At the r2SCAN+rVV10 level, S₄TiW [Cm] shows a theoretical density of 5.40 g cm⁻³, a decomposition energy (negative if stable) of 54 meV atom⁻¹, a cohesive energy of 5.43 eV per atom and a density of states at the Fermi level of 0.10 per eV per atom.
According to GGA-PBEsol, Sc2Co4SnGe [P4/mmm] has a theoretical density of 7.96 g cm⁻³, a decomposition energy (negative if stable) of 54 meV atom⁻¹ and a density of states at the Fermi level of 0.36 per eV per atom.
At the r²SCAN level, Ag₂GeHfO₅ [C2/m] shows a theoretical density of 7.15 g cm⁻³, a decomposition energy (negative if stable) of 103 meV atom⁻¹ and a cohesive energy of 5.19 eV per atom.
According to r2SCAN+U, AuCrCuO₅ [Cmmm] has a theoretical density of 6.91 g cm⁻³, a decomposition energy (negative if stable) of 163 meV atom⁻¹ and a density of states at the Fermi level of 0.23 per eV per atom.
According to r2SCAN+rVV10, InS₅TbZr [Pnma] (non-spin-polarized) has a theoretical density of 5.50 g cm⁻³.
According to r2SCAN+rVV10, BiCdNa [Pnma] has a theoretical density of 6.78 g cm⁻³, a decomposition energy (negative if stable) of 14 meV atom⁻¹, a cohesive energy of 1.99 eV per atom and a density of states at the Fermi level of 0.03 per eV per atom.
At the r²SCAN level, CoMgMn₃Ni₃ [Pmmm] shows a theoretical density of 7.10 g cm⁻³, a decomposition energy (negative if stable) of 19 meV atom⁻¹, a cohesive energy of 3.99 eV per atom and a density of states at the Fermi level of 0.18 per eV per atom.
At the r2SCAN+rVV10 level, La2VTe5 [P-1] shows a theoretical density of 6.74 g cm⁻³, a decomposition energy (negative if stable) of 29 meV atom⁻¹, a cohesive energy of 4.60 eV per atom and a density of states at the Fermi level of 0.19 per eV per atom.
At the r²SCAN level, B₁₄O₃ScY₉ [P3m1] shows a theoretical density of 5.23 g cm⁻³, a decomposition energy (negative if stable) of 39 meV atom⁻¹, a cohesive energy of 6.25 eV per atom and a density of states at the Fermi level of 0.32 per eV per atom.
According to BEEF-vdW, Co₄In₂Pd₂Sc₃Sn [Immm] has a theoretical density of 7.89 g cm⁻³ and a density of states at the Fermi level of 0.38 per eV per atom.
At the r2SCAN+rVV10 level, NbMoMn3P5 [P3m1] shows a theoretical density of 5.97 g cm⁻³, a decomposition energy (negative if stable) of 33 meV atom⁻¹, a cohesive energy of 4.78 eV per atom and a density of states at the Fermi level of 0.56 per eV per atom.
According to r2SCAN+U+rVV10, MnInO(AsO4) [P-1] has a theoretical density of 5.36 g cm⁻³.